Calculated properties

At the PBEsol level, B$_{2}$CLaNi$_{2}$ (I4/mmm) shows an electronic density of states near the Fermi level (within about 0.4 eV) of 0.352 states/eV per atom.

According to PBEsol, a thin (100)-oriented layer of O$_{2}$Zr (roughly 7 angstroms thick) has an electron affinity χ of 4.02 eV.

At the rigid-ion Morse (force field) level, O$_{3}$SnZn(100) surface (C2/m) (12.6 Å thick) shows an E$_{surf}$ of 1.03 J/m^2.

At the PET-OMat-S (machine-learned potential) level, FeB-type SiTi(001) surface (7.4 Å thick) shows an E$_{surf}$ of 2.32 J/m^2.

According to r²SCAN, substitutional zinc on the boron site (next to 4 As) in InB2PAs2 (P3m1, No. 156) (1/8 substitution) has an a of 3.659 Å, a c-axis lattice parameter of 9.283 Å, an average distance from the impurity site to the 4 nearest atoms of 2.340 Å and a volume change per atom of 3.379 %.

At the r²SCAN level, Al substituting for Cd (next to 2 S and 2 Se) in Cd3SeS2 (Cmc21) (5.56% Al) shows an a of 12.62 Å, a b of 7.299 Å, a c-axis lattice parameter of 6.897 Å, an average distance from the impurity site to the 4 nearest atoms of 2.364 Å and a volume change per atom of -0.358 %.

When Mg (P63/mmc) is measured, the mean surface energy is 0.79 J/m². According to PBEsol, hexagonal close-packed Mg(10$\bar{1}$0) surface (22.0 Å thick) has an E$_{surf}$ of 0.69 J/m^2.

According to r2SCAN+D3(BJ), Hg$_{3}$SSe$_{3}$Te$_{2}$Zn$_{3}$ (P31m) has a directionally averaged hole effective mass (harmonic mean) of 0.135 m_0, an isotropic shear modulus μ (Hill approximation) of 19.28 GPa, a Hill-averaged Young's modulus of 51.82 GPa, a maximum zone-centre vibrational frequency of the computational cell of 284.6 cm⁻¹, a mixing energy relative to HgZnSeTe and HgZnSeS in the P3m1 structure of -8.023 meV per atom and a Poisson's ratio (Hill) of 0.344.

At the PBE level, a (0001) film of In2O3 (about 10 Å thick) shows a calculated band gap of 1.36 eV.

At the r2SCAN+D3(BJ) level, GaAl5N6 (P31m) (remark: doubtful: it includes the strain energy of another functional's geometry) shows a ΔH$_{f}$ of -1.49 eV/atom.

At the mBJ level, GeSi3O8 (Cmmm) shows a calculated largest energy gap near the Fermi level of 5.693 eV and a calculated HOMO-LUMO gap of 5.693 eV.

According to LDA, ScGaF6 (R-3) has a Debye temperature Θ$_{D}$ from the average sound velocity of 419.9 K.

According to r²SCAN, a thin (001)-oriented layer of LuN (roughly 10 angstroms thick) has an electron affinity χ of 2.72 eV.

According to PET-MAD-S 1.6 (machine-learned potential), AgAsCa (P$\bar{6}$2m) has a ΔH$_{f}$ of -0.90 eV/atom.

At the rigid-ion Morse (force field) level, Li$_{2}$O$_{5}$SiTi (P4/nmm) (remark: doubtful: it relaxed to a cell whose proportions differ from the given one's by over 8%) shows a volume per atom of 9.7 Å^3/atom.

According to PBEsol, a 2D sheet of Pt$_{2}$S$_{2}$SeTe (remark: doubtful) has an electron affinity χ of 5.09 eV.

According to SevenNet-l3i5 (machine-learned potential), a Te$_{P}$ center (next to 3 Al and 1 Ga) in AlGaP$_{2}$ (R3m) (+4.5% biaxial strain in the (0001) plane (cubic {111}), 1 in 14 substituted) has a ΔE$_{sub}$ of 0.01 eV.

At the PBEsol level, a Cs$_{Ba}$ center in Ba (Im$\bar{3}$m) (1/32 substitution) shows a ΔE$_{sub}$ of 0.61 eV.

At the PBE level, InTl(110) surface (Imma) (8.4 Å thick) (remark: doubtful) shows an electronic density of states near the Fermi level (within about 0.2 eV) of 0.610 states/eV per atom.

At the PBEsol level, TaNbC2 (P-6m2) shows an a of 3.689 Å and a c-axis lattice parameter of 4.383 Å.

According to PET-OMat-S (machine-learned potential), Cs4Sb3AsP2 (Cm) has a B$_{0}$ of 9 GPa.

At the LDA level, the (110) surface of Fe3Al (Fm-3m) (4.1 Å film) shows an electronic density of states near the Fermi level (within about 0.2 eV) of 0.923 states/eV per atom, a spin polarization near the Fermi level of -16.00 % and a maximum spin magnetic moment on a single atom of 2.308 μB.

According to PBEsol, BaO$_{12}$PbSn$_{4}$Sr$_{2}$ (P4/mmm) has a volume per atom of 13.6 Å^3/atom.

According to r²SCAN, Ca$_{2}$P (R$\bar{3}$m) has an electronic density of states near the Fermi level (within about 0.2 eV) of 0.501 states/eV per atom and an average Fermi velocity of 3.581 10⁵ m/s.

According to HSE06, HfO$_{8}$TiZr$_{2}$ (Pm) has a calculated largest energy gap near the Fermi level of 4.660 eV and a calculated HOMO-LUMO gap of 4.660 eV.

At the PBE level, γ-CuTi(100) surface (P4/nmm) (4.7 Å thick) shows an E$_{surf}$ of 1.99 J/m^2.

According to LDA, AsIn$_{2}$Sb(010) surface (Cm) (20.1 Å thick) has an electron affinity χ of 4.44 eV.

According to LDA, NiV2O6 (C2/m) has a magnetic moment of 0.22 μB/atom.

At the r²SCAN level, the (010) surface of monoclinic NaOH (P21/m) (11.8 Å film) shows a vertical distance between the film's topmost and bottommost nuclei of 11.17 Å and a smallest interatomic separation of 0.960 Å.

According to r2SCAN+D3(BJ), WMoSe2Te2 (P3m1) has an a of 3.415 Å and a c-axis lattice parameter of 13.60 Å.

According to PBE, PdPt3GeSi3 (Pm) has an electronic density of states near the Fermi level (within about 0.4 eV) of 0.254 states/eV per atom.

In experiments on Si (Fd-3m), the longitudinal speed of sound is 9 km/s (cubic), the transverse speed of sound is 5.33 km/s and the Debye temperature is 647 K (diamond, 0 K). According to r²SCAN, Si has a longitudinal acoustic velocity (polycrystalline average) of 9.017 km s⁻¹, a transverse elastic wave velocity in the polycrystal of 5.424 km s⁻¹ and a Debye temperature Θ$_{D}$ from the average sound velocity of 656.7 K.